Calculated properties

Task: estimate the HSE06 result for interstitial silver in beta-trisilicon tetranitride (q = -2, S = 1/2, approximate Cs symmetry) (remark: this charge is never the stable one).
Answer: net spin magnetization summed over all Ag sites 0.15 electrons, net spin magnetization summed over all N sites 0.35 electrons and net spin magnetization summed over all Si sites 0.49 electrons

Task: estimate the PBEsol result for the band of the O-H stretch of hydrogen-bonded OH bonded to three Al (3 modes per cell) at the reacting site before the step O-H* + SiMe3(NMe2) → O-SiMe3* + HNMe2 on hydroxylated α-Al2O3(1-102), with 4.1 terminal OH and 4.1 bridging OH per nm² (1.2 nm² cell).
Answer: mean bond distance of the stretching bonds 1.053 angstrom

Q: What does BEEF-vdW on rev-vdW-DF2 geometries give for an ordered monolayer of the sulfonic acid C18H38O3S (R-SO3H → RSO3* + H*, R = octadecyl, H* on a surface anion) on clean AlN(10-10) (2.59 × 10¹⁴ molecules/cm², 2 per cell) (remark: this kind of calculation missed its lab check; such changes were mostly too negative)?
A: The vacuum level shift ΔE_vac on coating, excluding band bending is -0.23 eV.

Q: What does PBEsol give for the band of the antisymmetric C-H stretch of CH3 bonded to N (the lower in wavenumber of 2 such; 3 modes per cell) at the reacting site after the step O-SiMe3* + Sn(NMe2)4 → O-Sn(NMe2)3* + SiMe3(NMe2) (earlier: SiMe3(NMe2) binds at O-H and loses NMe2 as HNMe2) on Q³ α-cristobalite SiO2(101) surface (4.9 SiOH nm⁻²) (1.6 nm² surface cell) (remark: not checked against measurements; the product may have lower forms; rough, from few k-points)?
A: The absolute IR intensity A per cell (E ∥ surface, both directions summed) is 67 km/mol.

Q: What does B3LYP-D4/C-PCM give for HF/H3O⁺ cleavage of the Si–H bond of the silicon model cluster Si(SiH3)(OH)2–H in water (reactants plus 3 explicit H2O, preformed etchant complex conc. 1 M, associative mechanism) (remark: this method missed its lab check)?
A: The Gibbs free energy increase at 25 °C between the two points that define the ωB97M-V barrier is 76.1 kJ/mol.

Q: What does r2SCAN give for tin at the aluminum position in Al8SbAs7 (space group F-43m) (ordered-alloy host, Wyckoff position 16e, coordinated by 4 As atoms (mean bond length 2.48 Å)) (remark: this charge state isn't settled)?
A: The d_min(Sn–As), q = 0 is 2.69 angstrom and the displacement of Sn from the lattice site in charge state 0 is 0.14 angstrom.

Task: estimate the r2SCAN result for selenium at the oxygen position in β-gallium sesquioxide (3-fold Ga-coordinated O site, mean distance 1.91 Å, total magnetic moment 0 μB for q = +4 and 1 μB for q = +3, metastable configuration for q = +4) (remark: it has rearranged away from the named sites; one charge is never the lowest (negative U); an unsure charge correction; the host also self-traps holes; such barriers missed their lab check, and real ones can be far lower).
Answer: height of the crossing point above the initial-state minimum in the configuration coordinate diagram, hole capture at q = +3 0.41 eV

Q: What does optB88-vdW//rev-vdW-DF2 give for AlH2* → AlH* + H*, Al/Cu-terminated η2-CuAl(001), axes b < c < a (remark: this method puts whole depositions too far uphill)?
A: The ΔEr (each adsorbed species calculated separately) is -0.02 eV.

Task: estimate the r2SCAN result for Ta diffusion along the Mo(110)/β-Si3N4(0001) coincidence interface (15:2 coincidence cell, rotation angle 19.5°, Si3N4 strained by 3.6% and 1.5%) (remark: this method missed its lab check; an idealized interface).
Answer: sum of migration energy along [-111] and any defect formation energy 4.10 eV, sum of migration energy along [1-12] and any defect formation energy 4.10 eV, change in diffusion activation energy from bulk to boundary (direction of lowest activation energy) -0.39 eV and activation energy in the easiest direction minus the bulk value, plus the segregation energy -0.81 eV

Q: What does HSE06 give for a boron-on-nitrogen antisite defect in h-boron nitride (space group P63/mmc) (at the measured lattice, charge +1, spin 1/2, about C1 symmetry, nucleus: B with 3 N at 1.44 to 1.46 Å, 3.83 Å from the atom with the most spin) (remark: the state is in doubt)?
A: The e²qQ/h for ¹¹B is 3.66 MHz, the asymmetry parameter of the electric-field-gradient (EFG) tensor is 0.14, the N↑ − N↓ in the atom's Voronoi cell is 0.013 electrons, the s-orbital spin population in the atom's PAW sphere is 0.002 electrons and the p-orbital spin population in the atom's PAW sphere is 0.009 electrons.

Q: What does CCSD(T)//ωB97X-D3(BJ) give for the gas-phase dissociative electron attachment e⁻ + SiCl3(OiPr) → SiCl3⁻ + OiPr (remark: not checked against measurements)?
A: The thermodynamic threshold energy at 0 K is 2.32 eV.

Task: estimate the rev-vdW-DF2//r2SCAN+rVV10 result for the reaction Hf* + 4 F* + 3 Si(CH3)3(OCH3)(g) → HfF(OCH3)3(g) + 3 SiF(CH3)3(g) at the added Hf atom (originally bonded to 6 F) on HfF4(100) slab with one more HfF4 unit (1.52 nm² supercell) (remark: r2SCAN+rVV10 missed its lab check on which materials etch).
Answer: ΔE_rxn per atom removed (overall reaction) 1.11 eV